DFT results

PdNi<sub>4</sub>Cu<sub>4</sub>In<sub>3</sub> (P3m1), at 6 GPa by hybrid DFT (HSE06) -> computed band gap 0.0 eV
Ba<sub>3</sub>IrO<sub>6</sub> (C2/m), -2.4% biaxial strain in the (010) plane by DFT (PBEsol) -> average of the two in-plane principal stresses (tension taken as positive) -4.196 GPa